Calculated properties

| Crystal | Space group | Method | Average volume per atom [Å³ per atom] |
|---|---|---|---|
| WNbSiC₃ | #156 | r2SCAN | 12.4 |